DFT results

- Ba₂Co₂Al₂F₃ [P4/nmm, no. 129]: DFT-r2SCAN net spin moment 0.00 Bohr magnetons per atom
- Sr₃(BO₃)As [P6₃/mmc, no. 194]: DFT-PBE net spin moment 0.00 Bohr magnetons per atom
- Li₂ZnSiS₄ [I4̄, no. 82]: r2SCAN+rVV10 net spin moment 0.00 Bohr magnetons per atom
- Ni2MnTeO6 [R3]: r2SCAN+U net spin moment 0.50 Bohr magnetons per atom
- Ba₂TeCl₃ [I4/mmm, no. 139]: DFT-PBE net spin moment 0.00 Bohr magnetons per atom
- CaLa₂MgAl₂ [P3̄m1, no. 164]: DFT-PBE net spin moment 0.00 Bohr magnetons per atom
- SiHClF₂ [Cmc2₁, no. 36]: optB86b-vdW net spin moment 0.00 Bohr magnetons per atom
- K₂PdTe₂ [Immm, no. 71]: DFT-PBEsol net spin moment 0.00 Bohr magnetons per atom
- Nb2Rh6B [R-3m]: DFT-r2SCAN net spin moment 0.00 Bohr magnetons per atom
- KCu₄S₃ [P4/mmm, no. 123]: DFT-r2SCAN net spin moment 0.00 Bohr magnetons per atom
- double perovskite Ca₂CoWO₆: r2SCAN+U net spin moment 0.00 Bohr magnetons per atom
- MnWO4 [P2/c]: r2SCAN+U+rVV10 net spin moment 0.00 Bohr magnetons per atom
- Li₄BeO₃ [C222₁, no. 20]: DFT-PBE net spin moment 0.00 Bohr magnetons per atom
- Rb₂HfF₆ [Fm3̄m, no. 225]: DFT-r2SCAN net spin moment 0.00 Bohr magnetons per atom
- Cs₃AgPb₄ [Pmmn, no. 59]: DFT-r2SCAN net spin moment 0.00 Bohr magnetons per atom
- CaTiN₂ [I4̄2d, no. 122]: HSEsol net spin moment 0.00 Bohr magnetons per atom
- BaCaCo₄O₇ [P1, no. 1]: r2SCAN+U net spin moment 0.00 Bohr magnetons per atom
- NaBS₂ [R3̄c, no. 167]: DFT-r2SCAN net spin moment 0.00 Bohr magnetons per atom
- BaFeSb₂ [P4/nmm, no. 129]: DFT-PBE net spin moment 0.00 Bohr magnetons per atom
- Tl₄TiO₄ [I4̄, no. 82]: DFT-HSE06 net spin moment 0.00 Bohr magnetons per atom
- Mn₃Fe₃SiP₂ [P6̄2m, no. 189]: DFT-r2SCAN net spin moment 1.52 Bohr magnetons per atom
- MoAs2P6 [C2/m]: DFT-r2SCAN net spin moment 0.00 Bohr magnetons per atom
- YAg₃O [P4/nmm, no. 129]: DFT-r2SCAN net spin moment 0.00 Bohr magnetons per atom
- K₂CoI₄ [P2₁, no. 4]: r2SCAN+U+rVV10 net spin moment 0.00 Bohr magnetons per atom
- RbFeOF₂ [Ima2, no. 46]: r2SCAN+U net spin moment 0.00 Bohr magnetons per atom
- Zr10Fe10Si10H9 [P-4]: DFT-r2SCAN net spin moment 0.00 Bohr magnetons per atom
- V₃F₈ [C2/m, no. 12]: r2SCAN+U (remark: the magnetic order is undecided) net spin moment 0.64 Bohr magnetons per atom
- Ni₃CoMn₄Te₄ [P4̄3m, no. 215]: DFT-PBE net spin moment 1.58 Bohr magnetons per atom
- BaMo₂O₄ [P2/c, no. 13]: r2SCAN+U net spin moment 0.00 Bohr magnetons per atom
- BiScTe₃ [R3m, no. 160]: rev-vdW-DF2 net spin moment 0.00 Bohr magnetons per atom
- LaAuPb [P6₃/mmc, no. 194]: DFT-r2SCAN net spin moment 0.00 Bohr magnetons per atom
- B32 LiGa: DFT-r2SCAN net spin moment 0.00 Bohr magnetons per atom